Simulation summary

GaCdNiCo2CuFe2 (P-4m2), 2 + 2 superlattice | DFT (r2SCAN) | magnetization M 1.18 μB/atom